{"formula": "SrAgAl6", "sg": "P4/mmm, No. 123", "xc": "DFT-HSE06", "volume [Å³/atom]": 20.8}
{"formula": "Si8Ge3Sn5", "sg": "P1", "case": "B substituting for Si (site 5 of 8), 1 in 16", "xc": "DFT-r2SCAN", "substitution energy [eV]": 0.80}
{"formula": "KTeOF3", "sg": "P2_1, No. 4", "case": "neutral F vacancy (site 1 of 3), supercell of 24 atoms", "xc": "DFT-HSE06", "mean outward shift of the defect site's first shell of neighbours [Å]": -0.097, "largest shift of a host atom [Å]": 0.450}
{"formula": "MgCdZn2Te4", "sg": "Amm2", "case": "Cu substituting for Zn, 1 in 8", "xc": "DFT-r2SCAN", "substitution energy [eV]": 1.49}